Simulation summary

When Pd4Si [Fdd2, orthorhombic] is calculated with PBEsol, the formation energy is -0.42 eV per atom.
When Cr2Ag2SbS6 [C2/m, monoclinic] is calculated with TM (remark: doubtful: it includes the strain energy of another functional's geometry), the formation energy is -0.43 eV per atom.
We ran PBEsol on Mg2AgInS4 [I-42m] and found that its formation energy is -0.93 eV per atom.
When Rb2BaCd2Se3S [Cm, monoclinic] is calculated with PBEsol, the formation energy is -1.13 eV per atom.
When Mg6La2Ge3 [P-62m, hexagonal] is calculated with PET-OMAD-S (machine-learned potential), the formation energy is -0.40 eV per atom.
When Ru2Co3Al5 [P4/mmm, tetragonal] is calculated with PBEsol, the formation energy is -0.62 eV per atom.
When Ta3NbMo2 [P4/mmm] is calculated with r2SCAN+SOC (remark: doubtful: it includes the strain energy of another functional's geometry), the formation energy is -0.14 eV per atom.
We ran HSE06 on Ag3PTe4 [Pmn21] and found that its formation energy is -0.07 eV per atom.
When Zr2TaSe5Te [Cm, monoclinic] is calculated with vdW-DF3-opt1, the formation energy is -1.12 eV per atom.
We ran optPBE-vdW on Pd6Ga6Al2Cd [R-3, rhombohedral] and found that its formation energy is -0.51 eV per atom.
We ran PBEsol+D3(BJ) on CsAuTe [Pmma, orthorhombic] (remark: doubtful: it includes the strain energy of another functional's geometry) and found that its formation energy is -0.50 eV per atom.
We ran PBEsol on Ag12InAu3 [Im-3m] and found that its formation energy is -0.05 eV per atom.
We ran r2SCAN on Rb2PdBr3I [Amm2] and found that its formation energy is -1.42 eV per atom.
When Ti4Mo3 [Cm, monoclinic] is calculated with optPBE-vdW (remark: doubtful: it includes the strain energy of another functional's geometry), the formation energy is -0.09 eV per atom.
When LaAuZnAs2 [P3m1] is calculated with rev-vdW-DF2 (remark: doubtful: it includes the strain energy of another functional's geometry), the formation energy is -0.68 eV per atom.
When Nb5V3C3N5 [P3m1, trigonal] is calculated with PBEsol, the formation energy is -0.89 eV per atom.
We ran TPSS on HgB2SnO6 [R-3, rhombohedral] (remark: doubtful: it includes the strain energy of another functional's geometry) and found that its formation energy is -1.77 eV per atom.
When EuHg3 [P63/mmc, hexagonal] is calculated with PET-OMat-S (machine-learned potential) (remark: not the ground state), the formation energy is -0.43 eV per atom.
When Ba3SrZn8Al2Sn6 [Fmm2, orthorhombic] is calculated with PET-MAD-S 1.6 (machine-learned potential), the formation energy is -0.43 eV per atom.
We ran SevenNet-0 (machine-learned potential) on Mg3Pt2PdGa3 [P-62m] (remark: doubtful: it relaxed to a cell whose proportions differ from the given one's by over 8%) and found that its formation energy is -0.69 eV per atom.
We ran PBEsol on K2AsOF5 [I4mm, tetragonal] and found that its formation energy is -2.38 eV per atom.
We ran PBEsol on TaNb3Co12 [Im-3m, cubic] and found that its formation energy is -0.23 eV per atom.
When In4AlP3Sb2 [I-4m2] is calculated with r2SCAN, the formation energy is -0.30 eV per atom.
When CrPS3Te [C2/m, monoclinic] is calculated with HSE06 (remark: doubtful: it includes the strain energy of another functional's geometry), the formation energy is -0.48 eV per atom.
We ran PET-MAD-S 1.6 (machine-learned potential) on ScAgF4 [P21/c, monoclinic] and found that its formation energy is -3.23 eV per atom.
We ran PBEsol+SOC on BaCuGe3 [I4mm] (remark: doubtful: it includes the strain energy of another functional's geometry) and found that its formation energy is -0.41 eV per atom.
When Pd6Al5 [Immm] is calculated with PBEsol, the formation energy is -0.82 eV per atom.
When Hf3Cu4Si4 [Immm, orthorhombic] is calculated with r2SCAN, the formation energy is -0.53 eV per atom.
We ran WC on ScAg3P2O8 [C2/m, monoclinic] (remark: doubtful: it includes the strain energy of another functional's geometry) and found that its formation energy is -1.84 eV per atom.
When MnPSe4 [C2/m, monoclinic] is calculated with SevenNet-0 (machine-learned potential) (remark: doubtful: it includes the strain energy of another functional's geometry), the formation energy is -0.10 eV per atom.
We ran PET-OMat-S (machine-learned potential) on Cs2La2SSe3 [P3m1, trigonal] and found that its formation energy is -1.83 eV per atom.
When a sheet of MnSnSe4 [C2/m] (1 layer) is calculated with r2SCAN (remark: doubtful: it includes the strain energy of another functional's geometry), the formation energy is -0.50 eV per atom.